{"compound": "gas-phase dissociation Hnacnac → CH3NHC(CH2)CHC(CH3)NCH3 + H", "system": "parent molecule: N,N'-dimethyl-2,4-pentanediimine (enamine)", "method": "CCSD(T)//ωB97X-D3(BJ)", "remark": "not checked against measurements", "bond dissociation energy at 0 K [eV]": 3.74}
{"compound": "the gas-phase dissociation SnF4(C2H4) → SnF4 + C2H4", "method": "CCSD(T)//ωB97X-D3(BJ)", "remark": "not checked against measurements", "bond dissociation energy at 0 K [eV]": 0.30}
{"compound": "the gas-phase dissociation La(SiMe3)Cl2 → LaCl2 + SiMe3", "method": "B2GP-PLYP-D3(BJ)//ωB97X-D3(BJ)", "remark": "not checked against measurements", "bond dissociation energy at 0 K [eV]": 2.37}
{"compound": "the gas-phase dissociation Pt(CO)3(SMe2) → Pt(CO)2(SMe2) + CO", "method": "r2SCAN-D4//ωB97X-D3(BJ)", "remark": "not checked against measurements", "bond dissociation energy at 0 K [eV]": 0.92}